Formula  System  Method  Remark  Result
thermal ALD of CuAl on Al/Cu-terminated η2-CuAl(001) (axes b < c < a) from [CuI]3, then AlH(CH3)2  doses: 10 Pa for 2 s then 100 Pa for 10 s, with 5 s purges  a mean-field microkinetic model on r2SCAN+rVV10//rev-vdW-DF2 (worse than guessing on published processes)  this model missed its lab check; growth may be false or begin too cold, as the functionals may put it too far downhill; growth from the precursor alone may be false; unlimited, CVD-like growth from an endless supply of gas, off the film's composition, with solid CuI favoured; the amount may depend on the film's assumed reach; the co-reactant alone keeps depositing its own metal  net Al growth per cycle (200 °C) 370 atoms/nm²; net Cu growth per cycle (200 °C) 110 atoms/nm²
thermal ALD of Ni2Al3 on Al-terminated Ni2Al3(10-11) from Ni(dmap)2, then Al(CH3)3, then H2  doses: 10 Pa for 2 s then 100 Pa for 10 s then 100 Pa for 10 s, with 5 s purges, dmap: 1-dimethylamino-2-propoxide  a mean-field microkinetic model on RPBE//rev-vdW-DF2 (worse than guessing on published processes)  this model missed its lab check; growth from the precursor alone may be false; the precursor already loosens a ligand as it lands; the model has no sink for the precursor's carbon, so any that stays limits growth; saturation is unsure, as dense layers rebuild the surface; no growth of Ni2Al3, with solid C favoured; that may be false, as this functional puts deposition too far uphill  net Al growth per cycle (200 °C) 0.089 atoms/nm²; net Ni growth per cycle (200 °C) 0.089 atoms/nm²
thermal ALD of Al₃Ti on Al-terminated Al₃Ti(110) using TiF₄ and then Al(C₂H₅)₃  doses: 10 Pa for 2 s then 100 Pa for 10 s, with 5 s purges  a mean-field microkinetic model on RPBE//rev-vdW-DF2 (worse than guessing on published processes)  this model missed its lab check; saturation is unsure, as dense layers rebuild the surface; no growth of Al3Ti; that may be false, as this functional puts deposition too far uphill  net Al growth per cycle (200 °C) -0.090 atoms/nm²; net Ti growth per cycle (200 °C) -0.0073 atoms/nm²
thermal ALD of Al₃Ta on Al-terminated Al₃Ta(110) using TaF₅ and then Al(CH₃)₃  doses: 10 Pa for 2 s then 100 Pa for 10 s, with 5 s purges  a mean-field microkinetic model on optB88-vdW//rev-vdW-DF2 (worse than guessing on published processes)  this model missed its lab check; saturation is unsure, as dense layers rebuild the surface; self-limited growth, off the film's composition, with solid TaC favoured  net Al growth per cycle (300 °C) 0.058 atoms/nm²; net Ta growth per cycle (300 °C) 0.70 atoms/nm²
thermal ALD of CuAl2 on Al/Cu-terminated θ-CuAl2(101) from Cu(hfac)(cod), then AlH3(N(CH3)3)  doses: 10 Pa for 2 s then 100 Pa for 10 s, with 5 s purges, cod: 1,5-cyclooctadiene, hfac: hexafluoroacetylacetonate  a mean-field microkinetic model on rev-vdW-DF2 (worse than guessing on published processes)  this model missed its lab check; the precursor already loosens a ligand as it lands; the model has no sink for the precursor's carbon, so any that stays limits growth; some by-products' volatility is assumed; saturation is unsure, as dense layers rebuild the surface; the cycles deposit an excess of the co-reactant's metal, with solid Al2O3 favoured; the co-reactant alone keeps depositing its own metal; not yet steady  net Al growth per cycle (200 °C) 97000 atoms/nm²; net Cu growth per cycle (200 °C) 0.014 atoms/nm²; net Al growth per cycle (300 °C) 2e+06 atoms/nm²; net Cu growth per cycle (300 °C) 0.040 atoms/nm²
thermal ALD of NiAl on Al/Ni-terminated NiAl(110) using Ni(acac)2 followed by Al(C₂H₅)₃  doses: 10 Pa for 2 s then 100 Pa for 10 s, with 5 s purges, acac: acetylacetonate  a mean-field microkinetic model on optB88-vdW//rev-vdW-DF2 (worse than guessing on published processes)  this model missed its lab check; the model has no sink for the precursor's carbon, so any that stays limits growth; no growth of NiAl, with solid Al2O3 favoured; that may be false, as this functional puts deposition too far uphill  net Al growth per cycle (300 °C) 0.034 atoms/nm²; net Ni growth per cycle (300 °C) 0.031 atoms/nm²
thermal ALD of RuAl on Al/Ru-terminated RuAl(110) using RuO₄ and then Al(CH₃)₃  doses: 10 Pa for 2 s then 100 Pa for 10 s, with 5 s purges  a mean-field microkinetic model on rev-vdW-DF2 (worse than guessing on published processes)  this model missed its lab check; saturation is unsure, as dense layers rebuild the surface; no growth of RuAl, with solid Al2O3 favoured; that may be false, as this functional puts deposition too far uphill  net Al growth per cycle (100 °C) 0.00 atoms/nm²; net Ru growth per cycle (100 °C) 0.00 atoms/nm²; net Al growth per cycle (200 °C) 0.00 atoms/nm²; net Ru growth per cycle (200 °C) 0.00 atoms/nm²; net Al growth per cycle (300 °C) 0.00 atoms/nm²; net Ru growth per cycle (300 °C) 0.00 atoms/nm²
thermal atomic layer deposition of CoAl from CoCp2, Al(CH₃)₂Cl and H₂ (pulsed in that order) on CoAl(110) terminated by both aluminum and cobalt  doses: 10 Pa for 2 s then 100 Pa for 10 s then 100 Pa for 10 s, with 5 s purges  a mean-field microkinetic model on RPBE//rev-vdW-DF2 (worse than guessing on published processes)  this model missed its lab check; the model has no sink for the precursor's carbon, so any that stays limits growth; no growth of CoAl, with solid C favoured; that may be false, as this functional puts deposition too far uphill  net Al growth per cycle (300 °C) 0.011 atoms/nm²; net Co growth per cycle (300 °C) 0.0056 atoms/nm²
thermal ALD of Al3Sc on Al/Sc-terminated Al3Sc(111) from Sc(Me-amd)Cp2, then AlCl3, then H2  doses: 10 Pa for 2 s then 100 Pa for 10 s then 100 Pa for 10 s, with 5 s purges, Me-amd: N,N'-dimethylacetamidinate  a mean-field microkinetic model on r2SCAN+rVV10//rev-vdW-DF2 (worse than guessing on published processes)  this model missed its lab check; the model has no sink for the precursor's carbon, so any that stays limits growth; saturation is unsure, as dense layers rebuild the surface; no growth of Al3Sc, with solid AlN favoured; that may be false, as this functional puts deposition too far uphill  net Al growth per cycle (300 °C) -0.015 atoms/nm²; net Sc growth per cycle (300 °C) 0.00 atoms/nm²